Simulation summary

At the r²SCAN on PBEsol geometries level, Au_Cu at the 60° 1/2⟨110⟩ dislocation in cubic Cu in Fm3̄m (b = 1/2⟨110⟩, ξ ∥ ⟨110⟩, (111) glide plane, defect repeated periodically every 7.6 Å along the line) (remark: this method missed its lab check) shows a binding energy to the dislocation (positive = attractive) of 0.27 eV.

At the a collision-limit estimate on r²SCAN-D4//PBE0-D3(BJ) with Lindemann falloff level, the gas-phase reaction CH2NCCH → CHCNCH + H (remark: not checked against measurements) shows a log10 of the upper-bound rate coefficient in s⁻¹ (300 °C, 100 Pa N₂ buffer gas) of -19.3.

At the DD-RSH-CAM level, silicon on the lanthanum site (Si_La) in A-type La₂O₃ (remark: this charge state isn't settled) shows a nearest-neighbour Si–O distance, charge state +1 of 1.63 Å, an off-center distance of the Si dopant, charge state +1 of 0.91 Å, a nearest-neighbour Si–O distance, charge state -1 of 1.71 Å and an off-center distance of the Si dopant, charge state -1 of 0.98 Å.

At the LAK ΔSCF on r²SCAN geometries level, an In atom (with a share of the trapped electrons; neighbours O at 2.14, 2.24, 2.27 and 2.31 Å; nearest metal Zn at 2.80 Å; 2.67 Å from the defect) at interstitial H (charge -1; as a hydroxyl; nearest metals In at 2.3 Å, Zn at 2.4 Å, In at 2.5 Å, Zn at 2.5 Å and In at 2.7 Å) in amorphous In-Ga-Zn-O (In:Ga:Zn = 4:1:1) (remark: not checked against measurements; a learned potential made the glass; it may ionize in a larger cell; metals trap two of the electrons, and in HSE06 such forms are almost never as stable as charge +1; without the cell's charged background, about 0.2 eV higher per unit of positive charge) shows a core-electron binding energy shift ΔCEBE of In 3d from the In mean in the defect-free film of -0.67 eV.

According to HISS, substitutional F on the O site in amorphous In-Ga-O (In:Ga = 1:2) (original local environment of the O site: 2 Ga at 1.85 and 2.21 Å, 2 In at 2.12 and 2.19 Å) (remark: a learned potential made the glass; not checked against measurements; one site in one model; the ion has left its site, so it's more like an interstitial near a neutral vacancy) has a (1+/1−) charge transition level below the CBM of -0.27 eV.

At the rev-vdW-DF2 level, interstitial Ni inside the layer in free-standing monolayer InSe (remark: not checked against measurements) shows a binding energy of the free neutral atom to the sheet (positive if bound) of 3.92 eV.

According to rev-vdW-DF2//r²SCAN+rVV10, the reaction [C2H5O]* + Ru(dmbd)(CO)3 → [C2H5O]Ru(dmbd)(CO)2* + CO (Ru(dmbd)(CO)3 = tricarbonyl(2,3-dimethylbutadiene)ruthenium) at a full inhibitor layer of ethanol (bound by EtOH → C2H5O* + ½ H2; 6.7 per nm²), less one molecule per cell, on clean (100)-oriented TiN surface (cell footprint 1.78 nm²) (remark: not checked against measurements) has an overall reaction energy, separated reactants to separated products of 1.78 eV.

According to r²SCAN + T-matrix and Boltzmann transport, ruthenium on the aluminum site (Ru_Al) in alpha-Al₂O₃ (-1 charge state, 1 × 10²⁰ defects per cm³, excluding scattering by free carriers, isotropic average) (remark: this method missed its lab check on dopants that give free carriers; the defect's scattering is probably a little low) has a thermal conductivity (lattice part, 200 K) of 48.5 W/(m·K), a thermal conductivity (lattice part, 400 K) of 21.9 W/(m·K) and a thermal conductivity (lattice part, 600 K) of 14.9 W/(m·K).

At the r²SCAN + T-matrix and Boltzmann transport level, fluorine on a lattice site (F_Si) in Si (charge 0, spin moment 1 μB, F off-site after relaxation, vacancy–interstitial-like geometry, n_def = 1×10^20 cm^-3) (remark: this method missed its lab check; leaves out scattering by the defect's spin or reorientation; rough, as its spin state depends on the k-points; rough, as an atom is too loosely held to be harmonic) shows a mean phonon-defect scattering rate at 1 THz (mass perturbation only) of 0.0027 ns⁻¹, a mean phonon-defect scattering rate at 1.5 THz (mass perturbation only) of 0.014 ns⁻¹, a mean phonon-defect scattering rate at 2 THz (mass perturbation only) of 0.049 ns⁻¹, a mean phonon-defect scattering rate at 3 THz (mass perturbation only) of 0.35 ns⁻¹, a mean phonon-defect scattering rate at 4 THz (mass perturbation only) of 2.2 ns⁻¹ and a mean phonon-defect scattering rate at 6 THz (mass perturbation only) of 6.8 ns⁻¹.

At the LAK on r²SCAN geometries level, an O atom (bonded to 1 Ga and 3 Zn at 1.89 to 2.20 Å) in amorphous In-Ga-Zn oxide (In:Ga:Zn = 1:3:6) (defect-free, quenched sample 1) (remark: such values missed their lab check; a learned potential made the glass) shows a ¹⁷O quadrupolar coupling constant C_Q of 2.71 MHz.

According to HSE06 on r²SCAN geometries, an O atom (bonded to 3 Ga; 2.96 Å from the defect) at interstitial H (charge -1; as H on metal; nearest metals Ga at 1.6 Å, Ga at 2.2 Å, Ga at 2.5 Å, Ga at 2.6 Å and Ga at 3.2 Å) in am-Ga₂O₃ (remark: such values missed their lab check; a learned potential made the glass; usually not the lowest form at this charge; includes a lasting rearrangement of the glass) has a ¹⁷O quadrupolar coupling constant C_Q of -5.16 MHz.

At the HSE06 level, interstitial Fe in β-Si3N4 in P63/m (remark: this charge state isn't settled) shows a nearest-neighbour Fe–N distance, charge state +2 of 2.37 Å, a nearest-neighbour Fe–N distance, charge state 0 of 2.45 Å and a nearest-neighbour Fe–N distance, charge state -3 of 2.08 Å.